DFT results

We ran r2SCAN + SOC on Y2CrZnAs2O2 (space group P-4m2) and found that its orbital moment μL of Cr for spins parallel to the c axis is 0.000 μB and its μ_orb of Cr (spins ∥ a) is -0.002 μB.

We ran r2SCAN + SOC on tetragonal Ni₄PtCu₄ (space group I4/mmm) and found that its MAE/V is 1.60 MJ/m³ and its magneto-crystalline anisotropy energy E_MCA is 0.26 meV per magnetic atom.

When Cl replacing O (Cl_O) in tetragonal SrCu₂O₄ (space group I4₁/a) (in equilibrium with the competing phases the host would decompose into) is calculated with r2SCAN with HSE06 band edges (remark: further charges may be stable), the defect formation energy ΔHD,q (q = +1, EF = EV) is 0.80 eV.

When Ni2RuIr (space group I-4m2) is calculated with r²SCAN, the main component Vzz of the EFG tensor at Ru is -0.36 ×10²¹ V/m², the absolute value of eQV_zz/h at the ruthenium nucleus is 4.03 MHz, the highest nuclear quadrupole resonance frequency of ruthenium is 1.21 MHz, the main component Vzz of the EFG tensor at Ir is -2.87 ×10²¹ V/m² and the iridium electric field gradient (EFG) asymmetry parameter is 0.00.

When the Sr self-interstitial (Srᵢ) in orthorhombic strontium indate (space group Pnma) (optimal growth conditions for forming the defect) is calculated with r2SCAN with HSE06 band edges (remark: further charges may be stable), the defect formation energy ΔHD,q (q = +2, EF = EV) is 0.56 eV.

We ran r²SCAN on WO2 (space group I41md) and found that its W–O nearest-neighbor distance is 1.93 Å.

When Ba2Ni2Rh (space group R-3m) is calculated with r2SCAN+rVV10, the interstitial electron count per f.u. is 0.10.

When Cd2Re2O7 (space group Fd-3m) is calculated with optB88-vdW, the magnetic moment per atom is 0.00 Bohr magnetons per atom.